optB88-vdW gives C2Si3 (space group Cm) a calculated band gap Eg of 0.00 eV. DFT (PBEsol) predicts that PbHgSSe (space group P6_3mc) has a calculated band gap Eg of 0.52 eV. Experimentally, unstrained ZnF2 (P42/mnm) has a band gap of 7.0 eV. PBEsol+D3(BJ) gives rutile ZnF2 (space group P4_2/mnm) (ε_[100] = +1.6%, uniaxial) a calculated band gap Eg of 3.38 eV. HSE06@PBE predicts that HfZrO4 (space group P-4m2) (-2.25% biaxial strain in the (001) plane) has a calculated band gap Eg of 6.40 eV. r2SCAN meta-GGA predicts that TiMo7 (space group C2/m) has a calculated band gap Eg of 0.00 eV. In experiments on unstrained HgCr2S4 (spinel, Fd-3m), the optical gap is 1.4 eV (298 K). DFT (PBE) gives spinel HgCr2S4 (ε_[001] = +1%, uniaxial) a calculated band gap Eg of 0.00 eV. DFT (PBE) predicts that Ti8C5 (space group R-3m) (biaxially strained by -0.75% in the (0001) plane) has a calculated band gap Eg of 0.00 eV. DFT (PBE) gives Cd2TiMnO6 (space group P4/mmm) a calculated band gap Eg of 0.00 eV. revPBE predicts that Zr3NiSi4 (space group Pm) has a calculated band gap Eg of 0.00 eV. PBE+D3 gives InAlSb2 (space group I-42d) (+3% biaxial strain in the (001) plane) a calculated band gap Eg of 0.20 eV. As measured, unstrained NiAl (CsCl structure, Pm-3m) has a band gap of 0 eV (metallic, no gap). DFT (PBEsol) gives NiAl (space group R-3m) (ε_[1-100] = -0.8%, uniaxial) a calculated band gap Eg of 0.00 eV. DFT (PBE) predicts that HfTiGe2O8 (space group I-4m2) (fixed HfZrGe2O8 cell) has a calculated band gap Eg of 2.48 eV. PBE+D3(BJ) predicts that GeSiO4 (space group P2_1) (ε_[100] = +3%, uniaxial) has a calculated band gap Eg of 3.71 eV. WC predicts that V4Zn5 (space group I4/mmm) has a calculated band gap Eg of 0.00 eV. DFT (PBEsol) gives TaWSe4 (space group Pmmn) (ε_[001] = -1%, uniaxial) a calculated band gap Eg of 0.00 eV. PBE0@PBE gives a two-dimensional (2D) nanosheet of Sb4SeTe5 a calculated band gap Eg of 1.49 eV. HSE06+D3(BJ)-ATM predicts that SnSi2O6 (space group C2) has a calculated band gap Eg of 5.24 eV. As measured, unstrained InP (F-43m) has a band gap of 1.34 eV (298 K). HSE03 predicts that zincblende InP (space group F-43m) (applied [110]–[001] shear of +3.6%) has a calculated band gap Eg of 1.17 eV. DFT (PBE) predicts that Mg3PbF8 (space group Pm-3m) has a calculated band gap Eg of 4.18 eV. DFT (PBEsol) predicts that CdHgZn2S4 (space group P3m1) (biaxially strained by +2.4% in the (0001) plane) has a calculated band gap Eg of 0.69 eV. In the lab, Si3N4 (amorphous) shows a band gap of 5.0 eV (298 K). DFT (PBEsol) predicts that willemite-II Si3N4 has a calculated band gap Eg of 3.91 eV. vdW-DF-cx gives Cd5Hg3Te8 (space group Pm) (Pm ordering, 50% unlike pairs) a calculated band gap Eg of 0.16 eV. PBE+D3(BJ) predicts that InBiSe (space group P3m1) (+1.6% biaxial strain in (0001), no Poisson relaxation) has a calculated band gap Eg of 0.00 eV. GW (G₀W₀@PBE) predicts that ScInN2 (space group R-3m) has a calculated band gap Eg of 2.95 eV.